Computed values

formula; system; theory; remark; result
hydrogen loss from adsorbed COOH (COOH* → CO2* + H*) on the Ni/Si-terminated NiSi(010) slab with bulk axes b < a < c; -; harmonic transition-state theory on RPBE//rev-vdW-DF2; -; "log10(kf/s⁻¹) at 200 °C 8.6; log10(kf/s⁻¹) at 300 °C 9.3; log10(kf/s⁻¹) at 400 °C 9.9; log10 of the backward rate constant in site⁻¹ s⁻¹ at 300 °C and unit coverages 3.0"
HI(ads) + O(ads) → OH(ads) + I(ads) on Si-terminated tetragonal MoSi2(112); -; harmonic transition-state theory on RPBE//rev-vdW-DF2; the surface itself rearranges; "log10 of the forward rate coefficient in s⁻¹ per surface site at 200 °C, for unit coverages of the reactants 11.6; log10 of the forward rate coefficient in s⁻¹ per surface site at 300 °C, for unit coverages of the reactants 11.6; log10 of the forward rate coefficient in s⁻¹ per surface site at 400 °C, for unit coverages of the reactants 11.6; log10 of the backward rate constant in site⁻¹ s⁻¹ at 300 °C and unit coverages -4.6"
the reaction BHN(C(CH3)(NCH(CH3)2))(CH(CH3)2)* → BN(C(CH3)(NCH(CH3)2))(CH(CH3)2)* + H* on Co(0001); -; harmonic transition-state theory on rev-vdW-DF2; this method missed its lab check on barriers; "log10(kf/s⁻¹) at 200 °C 9.6; log10(kf/s⁻¹) at 300 °C 10.1; log10(kf/s⁻¹) at 400 °C 10.5; log10 of the backward rate constant in site⁻¹ s⁻¹ at 300 °C and unit coverages 7.2"
reaction RuO4* → RuO3* + O* on Al-terminated RuAl(100) precovered with 6.5 CH3 per nm²; 1.07 nm² cell; harmonic transition-state theory on r²SCAN+rVV10//rev-vdW-DF2; "the same calculation in rev-vdW-DF2 missed its lab check on clean surfaces' barriers; the surface itself rearranges; the layer rearranges into a higher form than its reference, and a lower one may exist; the barrier may be too high, as the path starts above the reactants' lowest state; the saddle has no imaginary mode on a rigid slab; may be too fast, as any rise to the separated fragments isn't counted"; "log10(kf/s⁻¹) at 200 °C -0.5; log10(kf/s⁻¹) at 300 °C 1.9; log10(kf/s⁻¹) at 400 °C 3.5"
MoCl5* + Si* → MoCl4* + SiCl* on Si-terminated Mo5Si3(110); -; harmonic transition-state theory on rev-vdW-DF2; "this method missed its lab check on barriers; further bonds break past the saddle"; "log10 of the forward rate coefficient in s⁻¹ per surface site at 200 °C, for unit coverages of the reactants 1.6; log10 of the forward rate coefficient in s⁻¹ per surface site at 300 °C, for unit coverages of the reactants 3.6; log10 of the forward rate coefficient in s⁻¹ per surface site at 400 °C, for unit coverages of the reactants 5.0"
the reaction Rh(cyclo[C(CHCH3)CHCHCHCH])(chd)* → Rh(chd)* + cyclo[C(CHCH3)CHCHCHCH]* on Rh(111); chd: 1,3-cyclohexadiene; harmonic transition-state theory on optB88-vdW//rev-vdW-DF2; "the same calculation in rev-vdW-DF2 missed its lab check on barriers; the barrier may be far too high, as the path may not begin at the reactant's lowest pose; the saddle is mainly another motion than the bond's breaking"; "log10(kf/s⁻¹) at 200 °C 5.5; log10(kf/s⁻¹) at 300 °C 6.8; log10(kf/s⁻¹) at 400 °C 7.7; log10 of the backward rate constant in site⁻¹ s⁻¹ at 300 °C and unit coverages 2.4"
decomposition of surface-bound CH2CH to surface-bound C2H2 and hydrogen adatom on Mo(321); -; harmonic transition-state theory on optB88-vdW//rev-vdW-DF2; the same calculation in rev-vdW-DF2 missed its lab check on barriers; "log10(kf/s⁻¹) at 200 °C 11.2; log10(kf/s⁻¹) at 300 °C 11.6; log10(kf/s⁻¹) at 400 °C 11.9; log10 of the backward rate constant in site⁻¹ s⁻¹ at 300 °C and unit coverages 2.3"
the reaction Al(Me-amd)Cl* → Al(Me-amd)* + Cl* on Al/Sc-terminated Al3Sc(111); Me-amd: N,N'-dimethylacetamidinate; harmonic transition-state theory on RPBE//rev-vdW-DF2; -; "log10(kf/s⁻¹) at 200 °C 8.0; log10(kf/s⁻¹) at 300 °C 8.7; log10(kf/s⁻¹) at 400 °C 9.2; log10 of the backward rate constant in site⁻¹ s⁻¹ at 300 °C and unit coverages 13.1"
surface reaction SiCl3CH3* → SiCl2CH3* + Cl* on the Si-terminated PtSi(011) surface (axes b < a < c); -; harmonic transition-state theory on r²SCAN+rVV10//rev-vdW-DF2; the same calculation in rev-vdW-DF2 missed its lab check on barriers; "log10(kf/s⁻¹) at 200 °C 5.2; log10(kf/s⁻¹) at 300 °C 6.5; log10(kf/s⁻¹) at 400 °C 7.3; log10 of the backward rate constant in site⁻¹ s⁻¹ at 300 °C and unit coverages -7.6; log10 of the probability of reaction per surface impingement from the gas at 300 °C -6.1"
surface step SiO(ads) → O(ads) + Si(ads) on NiSi2(111) with Si termination; -; harmonic transition-state theory on optB88-vdW//rev-vdW-DF2; the same calculation in rev-vdW-DF2 missed its lab check on barriers; "log10(kf/s⁻¹) at 200 °C -2.9; log10(kf/s⁻¹) at 300 °C -0.1; log10(kf/s⁻¹) at 400 °C 1.9; log10 of the backward rate constant in site⁻¹ s⁻¹ at 300 °C and unit coverages 7.8; log10 of the probability of reaction per surface impingement from the gas at 300 °C 0.0"
SiCl3I(a) → SiCl3(a) + I(a) on CoSi(100)-Co/Si; -; harmonic transition-state theory on r²SCAN+rVV10//rev-vdW-DF2; "the same calculation in rev-vdW-DF2 missed its lab check on barriers; the slab's lower magnetic state isn't used"; "log10(kf/s⁻¹) at 200 °C 10.7; log10(kf/s⁻¹) at 300 °C 11.0; log10(kf/s⁻¹) at 400 °C 11.3; log10 of the backward rate constant in site⁻¹ s⁻¹ at 300 °C and unit coverages -1.4; log10 of the probability of reaction per surface impingement from the gas at 300 °C 0.0"
decomposition of surface-bound Al(CH3)Cl2 to surface-bound Al(CH3)Cl and chlorine adatom on Ni(111); -; harmonic transition-state theory on RPBE//rev-vdW-DF2; a bond is so stretched that an adsorbate may be little more than its pieces; "log10(kf/s⁻¹) at 200 °C 12.4; log10(kf/s⁻¹) at 300 °C 12.4; log10(kf/s⁻¹) at 400 °C 12.4"
NO* dissociation to N* and O* on the Ir(111) surface; -; harmonic transition-state theory on RPBE//rev-vdW-DF2; -; "log10(kf/s⁻¹) at 200 °C -0.8; log10(kf/s⁻¹) at 300 °C 1.6; log10(kf/s⁻¹) at 400 °C 3.3; log10 of the backward rate constant in site⁻¹ s⁻¹ at 300 °C and unit coverages -5.0"
cleavage of adsorbed SiI3 into adsorbed SiI2 and one I adatom on the Si-terminated (021) face of TiSi2 in the C49 structure (lattice constants ordered a < c < b); -; harmonic transition-state theory on rev-vdW-DF2; "this method missed its lab check on barriers; the surface itself rearranges; an adsorbate has partly split; DFT didn't follow the whole path; the saddle is mainly another motion than the bond's breaking"; "log10(kf/s⁻¹) at 200 °C 12.1; log10(kf/s⁻¹) at 300 °C 12.1; log10(kf/s⁻¹) at 400 °C 12.1"
dissociation of adsorbed CO into C* and O* on Ru(10-15); -; harmonic transition-state theory on optB88-vdW//rev-vdW-DF2; the same calculation in rev-vdW-DF2 missed its lab check on barriers; "log10(kf/s⁻¹) at 200 °C 3.4; log10(kf/s⁻¹) at 300 °C 5.0; log10(kf/s⁻¹) at 400 °C 6.2; log10 of the backward rate constant in site⁻¹ s⁻¹ at 300 °C and unit coverages 2.3; log10 of the probability of reaction per surface impingement from the gas at 300 °C 0.0"
the reaction SiCl* → Cl* + Si* on W(110); -; harmonic transition-state theory on optB88-vdW//rev-vdW-DF2; "the same calculation in rev-vdW-DF2 missed its lab check on barriers; the saddle is mainly another motion than the bond's breaking"; "log10(kf/s⁻¹) at 200 °C 7.9; log10(kf/s⁻¹) at 300 °C 8.6; log10(kf/s⁻¹) at 400 °C 9.2; log10 of the backward rate constant in site⁻¹ s⁻¹ at 300 °C and unit coverages 3.5"
the reaction Si3H8* + F* → SiH3SiH2SiH2* + HF* on Si-terminated tetragonal WSi2(112); -; harmonic transition-state theory on RPBE//rev-vdW-DF2; -; "log10 of the forward rate coefficient in s⁻¹ per surface site at 200 °C, for unit coverages of the reactants -9.7; log10 of the forward rate coefficient in s⁻¹ per surface site at 300 °C, for unit coverages of the reactants -6.0; log10 of the forward rate coefficient in s⁻¹ per surface site at 400 °C, for unit coverages of the reactants -3.3; log10 of the backward rate constant in site⁻¹ s⁻¹ at 300 °C and unit coverages 0.8"
Cu(111)-mediated dissociation Si(CH3)(OC(CF3)(CHC(CF3)(O)))_ad → SiOC(CF3)(CHC(CF3)(O))_ad + CH3_ad; -; harmonic transition-state theory on optB88-vdW//rev-vdW-DF2; the same calculation in rev-vdW-DF2 missed its lab check on barriers; "log10(kf/s⁻¹) at 200 °C -4.7; log10(kf/s⁻¹) at 300 °C -1.7; log10(kf/s⁻¹) at 400 °C 0.5; log10 of the backward rate constant in site⁻¹ s⁻¹ at 300 °C and unit coverages 9.7"
CH3NCH2CH2N(a) → CH2NCH2CH2N(a) + H(a) on NiAl(110)-Al/Ni; -; harmonic transition-state theory on optB88-vdW//rev-vdW-DF2; the same calculation in rev-vdW-DF2 missed its lab check on barriers; "log10(kf/s⁻¹) at 200 °C 2.5; log10(kf/s⁻¹) at 300 °C 4.4; log10(kf/s⁻¹) at 400 °C 5.8; log10 of the backward rate constant in site⁻¹ s⁻¹ at 300 °C and unit coverages 6.4"
CCHCHCHC(a) → CCHCHCC(a) + H(a) on CoAl(110)-Al/Co; -; harmonic transition-state theory on optB88-vdW//rev-vdW-DF2; the same calculation in rev-vdW-DF2 missed its lab check on barriers; "log10(kf/s⁻¹) at 200 °C -5.7; log10(kf/s⁻¹) at 300 °C -2.4; log10(kf/s⁻¹) at 400 °C -0.1; log10 of the backward rate constant in site⁻¹ s⁻¹ at 300 °C and unit coverages -0.5"
the reaction CH3NH* → CH3* + NH* on Al-terminated γ-TiAl(110); -; harmonic transition-state theory on RPBE//rev-vdW-DF2; -; "log10(kf/s⁻¹) at 200 °C -4.6; log10(kf/s⁻¹) at 300 °C -1.4; log10(kf/s⁻¹) at 400 °C 0.9; log10 of the backward rate constant in site⁻¹ s⁻¹ at 300 °C and unit coverages -6.7"
*Al(CH3CH(CH2)CH3)3Cl + *TaCl4 → *Al(CH3CH(CH2)CH3)2Cl + *Ta(CH3CH(CH2)CH3)Cl4 over Al3Ta(110) (Al-terminated); -; harmonic transition-state theory on rev-vdW-DF2; "this method missed its lab check on barriers; the program warned about an electronic state; the surface itself rearranges"; "log10 of the forward rate coefficient in s⁻¹ per surface site at 200 °C, for unit coverages of the reactants -11.3; log10 of the forward rate coefficient in s⁻¹ per surface site at 300 °C, for unit coverages of the reactants -7.3; log10 of the forward rate coefficient in s⁻¹ per surface site at 400 °C, for unit coverages of the reactants -4.5"
reaction Cu(CH3)* → Cu* + CH3* on Al-terminated θ-CuAl2(001); -; harmonic transition-state theory on rev-vdW-DF2; "this method missed its lab check on barriers; the saddle has no imaginary mode on a rigid slab"; "log10(kf/s⁻¹) at 200 °C 8.1; log10(kf/s⁻¹) at 300 °C 8.7; log10(kf/s⁻¹) at 400 °C 9.1"
reaction Ti(CH3CH(CH2)CH3)CpCl2* + H* → TiCpCl2* + CH3CH(CH3)CH3* on Al-terminated Al3Ti(110); -; harmonic transition-state theory on rev-vdW-DF2; this method missed its lab check on barriers; "log10 of the forward rate coefficient in s⁻¹ per surface site at 200 °C, for unit coverages of the reactants 4.7; log10 of the forward rate coefficient in s⁻¹ per surface site at 300 °C, for unit coverages of the reactants 6.2; log10 of the forward rate coefficient in s⁻¹ per surface site at 400 °C, for unit coverages of the reactants 7.2; log10 of the backward rate constant in site⁻¹ s⁻¹ at 300 °C and unit coverages -6.0"